First-principles data

Within r²SCAN, a single hafnium impurity atom in Rh5NiMg2B2 [#127] (remark: it replaces Mg; with a chemical potential of -1.52 eV for the replaced atom) is found to have a heat of solution from its element of -3.11 eV. A dilute Y solute in B20 CoSi [P213] was studied in r²SCAN (remark: it replaces Si; with a chemical potential of -0.96 eV for the replaced atom), where its heat of solution from its element equals 2.52 eV. Within r²SCAN, a single hafnium impurity atom in ordered Zr0.125Ti0.875N [#225] (remark: it replaces Zr; with a chemical potential of -2.88 eV for the replaced atom) is found to have a heat of solution from its element of -3.04 eV. Within r²SCAN, a dilute Au solute in Ta3S2 [Aem2] (remark: it replaces S; with a chemical potential of -2.18 eV for the replaced atom) is found to have a heat of solution from its element of 0.95 eV. Within r²SCAN, a dilute Mn solute in YNi2Al3 [P6/mmm] (remark: it replaces Al; with a chemical potential of -0.92 eV for the replaced atom) is found to have a heat of solution from its element of -0.15 eV. Within r²SCAN, a dilute Zr solute in Cr2AlC MAX phase [P63/mmc] (remark: it replaces Cr; with a chemical potential of -0.06 eV for the replaced atom) is found to have a heat of solution from its element of -0.06 eV. A single selenium impurity atom in Zn3Hf3N [#227] was studied in r²SCAN (remark: it replaces Zn; with a chemical potential of -0.34 eV for the replaced atom), where its heat of solution from its element equals -0.26 eV. A single tungsten impurity atom in Ag [#225] was studied in r²SCAN (remark: it replaces Ag), where its heat of solution from its element equals 3.61 eV, its heat of solution at saturation equals 3.61 eV, its change of volume equals -0.7 Å³ per solute atom, its solute moment equals 1.9 μB and its strongest binding with a neighbouring vacancy equals -0.15 eV.